First-principles data

## monoclinic Ca3Al2N4 (calcium aluminum nitride) (C2/c, no. 15), C_N defect, Wyckoff site 8f, x = 0.12, y = 0.32, z = 0.02
HSE06 hybrid DFT results
trap level Et − Ev (+1/0): 0.46 eV
trap depth Ec − Et (+1/0): 3.29 eV
trap level Et − Ev (0/-1): 1.40 eV
trap depth Ec − Et (0/-1): 2.35 eV

## alpha-AlF3 (R-3c), Cl on F's site
r²SCAN with HSE06 band edges results
trap level Et − Ev (+2/+1): 0.83 eV
trap depth Ec − Et (+2/+1): 9.68 eV
trap level Et − Ev (+1/0): 2.44 eV
trap depth Ec − Et (+1/0): 8.07 eV

## orthorhombic CuMnCrO4 (copper manganese chromium oxide) (Imma, no. 74), (011) surface plane, terminated by Cu over 3 O, from the bulk band edges
r2SCAN meta-GGA results
VBM depth below vacuum: 5.95 eV

## Ge7Si9 (P1), (1-20) surface, ending in Ge3Si5 over Ge4Si4, from the bulk band edges
r2SCAN meta-GGA results
VBM depth below vacuum: 5.00 eV

## monoclinic LaSc3(BO3)4 (lanthanum scandium borate) (C2/c, no. 15), (10-2) surface plane, terminated by a half layer of B4O12 over LaSc3
r2SCAN meta-GGA results
offset of occupied surface levels above the VB edge: 0.76 eV
offset of the empty surface band minimum below the bulk CBM: 0.38 eV
average surface stress (fxx + fyy)/2 (positive in tension): 0.6 N/m

## orthorhombic BaMgO2 (barium magnesium oxide) (Cmcm, no. 63), H_i defect
HSE06 hybrid DFT results
trap level Et − Ev (+1/-1): 3.58 eV
trap depth Ec − Et (+1/-1): 1.11 eV

## triclinic SrZnCr(PO4)2(-111) slab (P-1, no. 2), terminated by Zn (out of ZnO) over O (out of ZnO) and O
r²SCAN+U results
average surface stress (fxx + fyy)/2 (positive in tension): 0.2 N/m

## monoclinic Rb6InP3S14 (C2/c, no. 15), V_S defect, Wyckoff site 8f, x = 0.04, y = 0.48, z = 0.13
HSE06 hybrid DFT results
remark: further charges may be stable; From another starting structure this defect rearranged the whole cell, so a lower form exists, its energies are upper limits, and its levels may be wrong
trap level Et − Ev (0/-2): 2.65 eV
trap depth Ec − Et (0/-2): 0.41 eV

## hexagonal Y3Mg3PdGa2 intermetallic (P-62m, no. 189), (10-10) surface plane, terminated by Y over Ga
r2SCAN meta-GGA results
vertical relaxation of surface yttrium (negative towards the centre of the slab): -0.15 angstrom

## quadruple perovskite YCu3Mn4O12
r2SCAN meta-GGA results
formation enthalpy: -1.92 eV atom⁻¹

## BiTeO4 (C2), F on O's site, site 4c at 0.1 0.3 0.36, in the growth that favours it most
r²SCAN with HSE06 band edges results
formation energy in the +1 charge state with the Fermi level at the valence band maximum: -1.75 eV
formation energy in the -1 charge state with the Fermi level at the valence band maximum: 3.16 eV

## rutile germanium oxide (P42/mnm, no. 136), V_O defect
HSE06 hybrid DFT results
remark: shallow levels aren't counted
max. stable charge state: 2 e
lowest stable q: 0 e

## Mg3ZnIn2 (P4/mmm), (100) surface, ending in half a plane of ZnIn2 over 3 Mg
r2SCAN meta-GGA results
surface energy σ: 0.69 J/m²

## monoclinic CdZnTe2 (cadmium zinc telluride) (Cm, no. 8), small hole polaron
r²SCAN+rVV10 results
remark: no self-trapped carrier was found
self-trapping energy EST: 0.00 eV

## monoclinic Zr3O3N2 (Cm, no. 8), H_i defect
r²SCAN with HSE06 band edges results
trap level Et − Ev (+1/-1): 2.83 eV
trap depth Ec − Et (+1/-1): 1.05 eV

## monoclinic CaIn3Bi4 intermetallic (C2/m, no. 12), (100) surface plane, terminated by a half layer of Bi over CaIn3
r²SCAN+rVV10 results
surface energy σ: 0.53 J/m²

## monoclinic Ca2NiSn2 intermetallic (C2/m, no. 12), (010) surface plane, terminated by Ca2NiSn2 over Ca2NiSn2
r2SCAN meta-GGA results
WF: 3.57 eV

## Ba0.9Sr0.1MoO4 (I41/a, no. 88), statistically disordered mixed crystal
r2SCAN meta-GGA results
mixing energy per atom (ΔE_mix): 2.2 meV atom⁻¹
regular solution parameter Ω: 0.144 eV per shared site
ρ: 4.89 g/cm^3
(V − V_Vegard)/V_Vegard: 0.0 %

## NiZn0.762Sc0.238Sb (F-43m, no. 216), statistically disordered mixed crystal
r2SCAN meta-GGA results
atomic volume: 17.5 Å3/atom

## grossite (CA2), Al_i defect
r²SCAN with HSE06 band edges results
remark: further charges may be stable
ZPL for capture of a valence-band hole (initial charge state +1): 3.95 eV
structural relaxation energy after a defect of charge +1 captures a hole: 1.91 eV
mean phonon energy ħω for hole capture at q = +1: 52 meV
Huang–Rhys factor (lower bound) for hole capture in the +1 charge state: 36.4
classical activation energy for non-radiative capture of a hole by the defect with charge +1: 0.55 eV
PL peak position for radiative hole capture by the +1 charge state: 2.05 eV

## CdSe0.9Te0.1 (P63mc, no. 186), statistically disordered mixed crystal
r²SCAN+rVV10 results
atomic volume: 29.0 Å3/atom

## monoclinic Cu2MgSiTeSe3 (Cm, no. 8), Li_Mg defect
r²SCAN with HSE06 band edges results
trap level Et − Ev (0/-1): 0.08 eV
trap depth Ec − Et (0/-1): 1.70 eV

## Sc1.8In0.2Si2O7 (C2/m, no. 12), statistically disordered mixed crystal
r2SCAN meta-GGA results
mixing energy per atom (ΔE_mix): 0.9 meV atom⁻¹
regular solution parameter Ω: 0.053 eV per shared site
ρ: 3.55 g/cm^3
(V − V_Vegard)/V_Vegard: 0.0 %

## tetragonal BaAl2Te4 (barium aluminum telluride) (P4/nbm, no. 125), Er_Ba defect
r²SCAN+rVV10 with HSE06 band edges results
remark: 4f levels left out
trap level Et − Ev (+1/0): 2.20 eV
trap depth Ec − Et (+1/0): 0.05 eV